At the r²SCAN-D4//PBE0-D3(BJ) level, the gas-phase reaction Al(CH3O)I2 → AlHI2 + HCHO (remark: the same calculation in ωB97M-V missed its lab check on main-group barriers; the saddle lies below the separated products) shows an activation enthalpy at 298 K (one step) of 175.6 kJ/mol.
According to r²SCAN+rVV10//rev-vdW-DF2, splitting of SiH3OC(CH3)(CHC(CH3)(O))* on Cu(111) into co-product adsorbates acetylacetonate (acac*) and SiH3* (acac: acetylacetonate) (remark: the same calculation in rev-vdW-DF2 missed its lab check; it probably has a faster way to split) has an energy of the transition state relative to the gas-phase reactant of -0.76 eV.
According to HSE06, an N vacancy near the SiO2/Si3N4 interface (d = 3.6 Å from interface 2 into a-Si3N4, local coordination 3 × Si) (remark: one site in one model; the glass itself may hold the carrier; this method missed its lab check) has a transition level above valence band of amorphous Si3N4 (-1/-2) of 3.79 eV, a transition level below conduction band of amorphous Si3N4 (-1/-2) of 0.66 eV, a transition level above valence band of amorphous SiO2 (-1/-2) of 6.12 eV and a transition level below conduction band of amorphous SiO2 (-1/-2) of 1.35 eV.
At the ωB97X-D3(BJ) level, gaseous B(SiCl3)Cl2⁻ (doublet, anion of: dichloro(trichlorosilyl)borane) shows a Hirshfeld charge on the B atom of -0.16 e, a Hirshfeld charge on the trichlorosilyl ligand of -0.42 e, a Hirshfeld charge on each lone Cl on the central B of -0.21 e, a Hirshfeld spin population on the B atom of 0.48, a Hirshfeld spin population on the trichlorosilyl ligand of 0.30 and a Hirshfeld spin population on each lone Cl on the central B of 0.11.
According to rev-vdW-DF2//r²SCAN+rVV10, an inhibitor layer of ethanol (bound by EtOH → C2H5O* + ½ H2) on bare TiN(100) (1.78 nm² cell) (remark: r2SCAN+rVV10 missed its lab check on layers' densities and losses; its electronic state is in doubt) has a reaction energy per added molecule (from 6.7 to 7.3 per nm²) of 0.00 eV.
According to HSE06 on r²SCAN geometries, an O atom (bonded to 2 In and 2 Ga; 3.88 Å from the defect) at an O vacancy holding two H (charge +2; as one H on metal and a hydroxyl; the missing O was bonded to 2 In, 1 Ga and 1 Zn; nearest metals Ga at 1.7 Å, Zn at 2.0 Å, In at 2.6 Å, In at 2.9 Å and Ga at 3.1 Å) in amorphous InGaZnO4 of low density (5.53 g/cm³) (remark: such values missed their lab check; a learned potential made the glass) has a quadrupole coupling C_Q of ¹⁷O of -2.55 MHz.
At the HISS level, interstitial O in amorphous In-Zn-O with an In/Zn atomic ratio of 1/1 (site whose q = 0 optimized structure is a peroxide, cation distances 2.12 Å (Zn) and 2.19 Å (In) for one O, 2.25, 2.34 and 2.55 Å (all In) for the other, n-type limit with EF at the CBM, ½O2 reservoir) (remark: a learned potential made the glass; not checked against measurements, and a related check on crystals missed; a single hole may be bound too weakly; one site in one model; includes a lasting rearrangement of the glass) shows a formation energy (charge -1) of 0.46 eV.
At the r²SCAN level, the point defect Ni_C in diamond (C) (net magnetization 2 μB (q = 0), 3 μB (q = -1)) (remark: the spin is unsure; such values missed their lab check) shows an emission width at 0 K (electron capture at charge 0) of 0.22 eV.
According to ωB97M-V/SMD//B3LYP-D4 with no outer waters, aqueous-phase [Si(C3H2O4)(C3H3O4)(OH)(H2O)2] (octahedral, singlet, ligand bound by 3 carboxyl O, protonated at carboxyl O; ligand, in any protonation state: malonate) has an intrinsic atomic orbital charge on Si of 1.84 e, an intrinsic atomic orbital charge on the C3H3O4 ligand of -0.44 e, an intrinsic atomic orbital charge on the C3H2O4 ligand of -1.23 e, a mean intrinsic atomic orbital charge per water ligand of 0.18 e, an intrinsic atomic orbital charge on the hydroxide ligand of -0.53 e and an intrinsic atomic orbital charge on the most positive H of 0.452 e.
According to a collision-limit estimate on r²SCAN-D4//PBE0-D3(BJ) with Lindemann falloff, the gas-phase reaction SiBr2 → SiBr + Br (remark: not checked against measurements) has a log10 of an upper bound on the rate constant in s⁻¹ (300 °C, in 100 Pa of N2) of -22.8.
At the ωB97M-V/SMD//B3LYP-D4 level, the aqueous cleavage of the Si-C bond of SiF-CH2 at a corner of the cage Si4(CH2)6, whose other corners bear H (a cluster model of SiC) by acid hydrolysis with H3O⁺ (3 further explicit waters, etchant at 1 mol/L, direct path with no adduct) (remark: this method missed its lab check; the change with temperature is unreliable; probably too high, as the hydronium must stay beside the bond) shows a Gibbs energy barrier at 80 °C (largest rise from the reactants or any minimum reached first) of 187.2 kJ/mol, a log10 of the Eyring rate per bond in s⁻¹ (80 °C, 1 mol/L of etchant) of -14.8, a Gibbs energy barrier at 160 °C (largest rise from the reactants or any minimum reached first) of 198.9 kJ/mol and a log10 of the Eyring rate per bond in s⁻¹ (160 °C, 1 mol/L of etchant) of -11.0.
At the transition-state theory on r²SCAN+rVV10 level, the reaction SiH3CH3(g) → SiH2CH3* + H* (dissociative adsorption) at the two atoms of one dimer (bare Si and bare Si) on clean Si0.75Ge0.25(001)-2×1 (2.41 nm² cell) (remark: this method missed its lab check on barriers; one random arrangement of the alloy) shows a log10 of the rate of crossing the barrier in s⁻¹ (from the gas at 1 Torr, per free site, 400 °C) of 3.5, a log10 of the rate of crossing the barrier in s⁻¹ (from the gas at 1 Torr, per free site, 600 °C) of 3.2, a log10 of the rate of crossing the barrier in s⁻¹ (from the gas at 1 Torr, per free site, 800 °C) of 3.0, a log10 of the rate of crossing the barrier in s⁻¹ (from the gas at 1 Torr, per free site, 1000 °C) of 2.9, a log10 of the rate constant of crossing the barrier in s⁻¹ (from the adsorbed state, 400 °C) of 9.4 and a log10 of the rate constant of crossing the barrier in s⁻¹ (from the adsorbed state, 600 °C) of 10.0.
According to one-shot HSE06 on r²SCAN+rVV10 orbitals and geometries, a free-standing (101) film of 6 cation layers cut from tetragonal (P42/nmc) HfO2 (indexed on a 3.6 × 3.6 × 5.2 Å cell, bare, doped with 1 Si for Hf per 45 Å² cell, dopants in the outermost cation layer) (remark: not checked against measurements; the doped film is only metastable; the k-mesh can miss a band edge) has an ionisation energy (face near the dopants) of 8.04 eV, an ionisation energy (far face) of 7.91 eV, an electron affinity (face near the dopants) of 2.66 eV, an electron affinity (far face) of 2.53 eV and a calculated band gap (counting any surface states) of 5.38 eV.
At the r²SCAN level, interstitial Ru in amorphous Y2Si2O7 (charge state 0, ground-state site in each structural model, averaged over models) (remark: a learned potential made the glass) shows a Bader charge of Ru of 0.00 e and a net spin moment of 0 μB.
According to ωB97M-V//ωB97X-D3(BJ), gaseous SiI(OMe) (name: iodo(methoxo)silicon) has a change in the cation's energy on relaxing from the neutral's geometry of -0.34 eV and a change in the anion's energy on relaxing from the neutral's geometry of -0.38 eV.
At the optB88-vdW//rev-vdW-DF2 level, dissociation of adsorbed cyclo[CH(SiCl3)CHCHCHCH] into cyclo[CH(SiCl2)CHCHCHCH]* and Cl* on Co/Si-terminated CoSi2(110) (remark: not checked against measurements) shows a reaction energy (each species adsorbed separately) of -0.69 eV.
According to LAK on r²SCAN geometries, an O atom (bonded to 4 In; 3.65 Å from the defect) at an O vacancy (charge +2; the missing O was bonded to 3 In; nearest metals In at 2.1 Å, In at 2.1 Å, In at 2.3 Å, In at 3.5 Å and In at 3.6 Å) in amorphous form of In2O3 (remark: such values missed their lab check; a learned potential made the glass; includes a lasting rearrangement of the glass) has a quadrupole coupling C_Q of ¹⁷O of -1.94 MHz.
According to PBE0-D3(BJ)//ωB97X-D3(BJ), electron-impact ion-pair formation from gas-phase Pb(OH)3 yielding Pb(OH)2⁺ and OH⁻ (remark: not checked against measurements) has a thermochemical threshold energy at 0 K of 8.71 eV.
According to r²SCAN, the point defect F_P in zinc-blende BP has a distance from the F atom to its nearest neighbour, B (charge -1) of 1.42 Å and a displacement of the F atom from the lattice site (charge -1) of 0.61 Å.
At the ωB97M(2)//PBE0-D3(BJ) level, the gas-phase reaction GeCl3(OH) → GeCl3 + OH (remark: not checked against measurements) shows a bond dissociation enthalpy at 298 K of 416.6 kJ/mol.
At the transition-state theory on optB88-vdW//r²SCAN+rVV10 level, the reaction MoOCl4 → MoOCl3* + Cl* on amorphous WO3 with 4.1 OH per nm² (a model of tungsten's native oxide) (1.46 nm² cell, gas at 10 Pa) (remark: r2SCAN+rVV10 missed its lab check on sticking probabilities; one patch of a glass that a learned potential made; with estimated vibrations) shows a log10 of the rate constant of the reaction from the adsorbed state in s⁻¹ (250 °C) of 6.3.
According to harmonic transition-state theory on RPBE//rev-vdW-DF2, the reaction SiHCl* → SiCl* + H* on Mo(110) has a log10 of the forward rate constant in s⁻¹ (200 °C) of 11.8, a log10 of the forward rate constant in s⁻¹ (300 °C) of 12.0, a log10 of the forward rate constant in s⁻¹ (400 °C) of 12.1 and a log10 of the backward rate constant in s⁻¹ (300 °C, per site at unit coverages) of 8.3.
According to r²SCAN-D4/SMD//B3LYP-D4, water attack on cluster-modeled GaP (Ga(OH)2(H2O)-PH2) with Ga-P bond rupture in aqueous solution (model with 2 extra explicit waters, bond hydrolysis in pure water) (remark: this method missed its lab check; in ωB97M-V/SMD it lies below a neighboring minimum, so is no barrier from that side; includes the metal's uptake of water; the metal may hold too few waters) has a Gibbs energy of the second transition state relative to the separated reactants (Ga-P breaks, 25 °C) of 2.6 kJ/mol.
At the PBE0-D3(BJ)//ωB97X-D3(BJ) level, the reaction SiF2ClI(g) + e⁻ → SiF2Cl(g) + I⁻(g) (remark: not checked against measurements) shows a thermochemical threshold energy at 0 K of 0.28 eV.